DFT results

According to r2SCAN, FePd3Sb2 in P-6m2 has a maximum atomic magnetic moment μ_max of 2.88 μB, a net magnetization of 0.00 T, an abs((N_↑ − N_↓)/(N_↑ + N_↓)) at EF of 0.00 % and a FM stabilisation energy against the most favourable competing order of -21 meV per magnetic atom.

At the HSE06 level, Mg3Al3N5 in Pc shows a magnetic moment per atom of 0.0 μB/atom.

At the r²SCAN+rVV10 level, Bi2Ga4O8(O2) in P2_12_12 shows a heat of formation of -1.7 eV/atom.

At the r2SCAN level, Ca2RuO5 in P2_1/c shows a volume of 12 Å³/atom.